{"formula": "4H-silicon carbide", "case": "pair made of a P-on-C substitution and a vanadium-on-Si substitution, 4H polytype, charge 0, spin 1, on the quasi-cubic site of C and the quasi-cubic site of Si, about C3v symmetry, nucleus: C with 4 Si at 1.87 to 1.89 Å, 4.03 Å from the atom with the most spin, mean of 6 alike", "xc": "r²SCAN on HSE06 geometries", "integrated spin magnetization in the atom's Voronoi volume [electrons]": 0.007}
{"formula": "diamond cubic silicon", "sg": "#227", "case": "Cu at an interstitial site, charge 0, spin 1/2, about Td symmetry, nucleus: Cu with 10 Si at 2.42 to 2.76 Å, part of the defect and with the most spin", "xc": "DD-PBE0 on HSE06 geometries", "remark": "probably depends on the cell's size", "integrated spin magnetization in the atom's Voronoi volume [electrons]": 0.102}
{"formula": "wurtzite AlN", "sg": "P63mc", "case": "Mg on Al's site next to Sc on Al's site, charge 0, spin 1/2, about Cs symmetry, nucleus: Sc with 4 N at 2.04 to 2.05 Å, part of the defect, 4.98 Å from the atom with the most spin", "xc": "HSE06", "integrated spin magnetization in the atom's Voronoi volume [electrons]": 0.006, "local s-channel spin population (PAW-sphere projection) [electrons]": 0.001, "net p-electron spin within the atom's projector augmented-wave sphere [electrons]": 0.002, "d-projected spin magnetization within the atom's PAW sphere [electrons]": 0.006}
{"formula": "monoclinic hafnium oxide", "sg": "#14", "case": "pair made of an In-on-Hf substitution and a La-on-Hf substitution, charge -1, spin 1/2, about C1 symmetry, nucleus: La with 7 O at 2.24 to 2.48 Å, part of the defect, 4.42 Å from the atom with the most spin", "xc": "DD-PBE0 on HSE06 geometries", "remark": "this charge is never the stable one", "integrated spin magnetization in the atom's Voronoi volume [electrons]": 0.024}